compound & space group & theory & result \\
\hline
Y$_{3}$Mn$_{2}$Se$_{2}$ & #166 & LDA & volume 19.9 Å³ per atom \\
Cs$_{2}$SnI$_{4}$ & #64 & HSE & calculated band gap 1.33 eV \\